Calculated properties

B2 MnNi was studied in PBEsol+SOC, where its D(E) averaged from about 0.2 eV below to about 0.2 eV above EF equals 0.767 states/eV per atom, its highest spin moment of any atom equals 3.415 μ_B and its maximum absolute m_orb over all atomic sites equals 0.047 μ_B.